We ran PBEsol, with HSE06's band energies on O₂Pd (space group Pnnm, orthorhombic) and found that its acoustic-phonon share of the inverse hole mobility 1/μ_h (nearest 5%) is 15 %, its hole momentum relaxation time is 220 fs, its hole mobility μ_h along the most favorable axis, calculated with full matrix elements is 370 cm²/Vs, its p-type Seebeck coefficient magnitude predicted by that model for 10¹⁸ carriers/cm³ is 530 μV K⁻¹, its HSE06 valence-band density-of-states mass is 2.47 m_e and its μ_W for holes is 910 cm²/Vs.

When Pt₅Si₃ (010) (space group Pbam, orthorhombic) is calculated with r²SCAN, the surface formation energy is 1.2 J/m^2.

When O₄Sr₃Y (111) (space group I4/mmm, tetragonal) is calculated with r²SCAN, the work function Φ is 2.6 eV.

We ran linear response in r²SCAN on Al₃Ti (space group I4/mmm, tetragonal) and found that its electron-phonon mass enhancement parameter λ at the r2SCAN level, after any spin-orbit coupling correction is 0.14.

We ran r²SCAN on Hf₈O₁₅ (space group Imm2, orthorhombic) and found that its net magnetization is 0.0 μB/atom.

We ran GGA-PBEsol on O₇Sr₉ (space group P3̄m1, trigonal) and found that its electron-phonon resistivity at 300 K along the direction of highest conductivity is 41.49 μΩ cm, its ρ_max/ρ_min over crystal directions is 140.93, its phonon-limited electrical resistivity at 77 K from the Ziman formula is 9.06 μΩ cm, its phonon-limited (1/ρ)(dρ/dT) at T = 300 K is 0.375 % per K, its τ_Drude(300 K) is 26.5 fs and its plasma frequency (PBEsol) is 1.73 eV.

When CuPtF6 (space group P-1) (temperature: 300) is calculated with HSE, the 4ph share of the total scattering rate of heat-carrying phonons at 300 K (HSE06 phonon BTE) is 11.0 % and the phonon mean free path at which the normalized cumulative κ_L reaches 0.5 (BTE with HSE06, T = 300 K) is 10.3 nm.

When CrWO4 (space group C2/m) is calculated with HSE, the net magnetization is 0.0 μB/atom.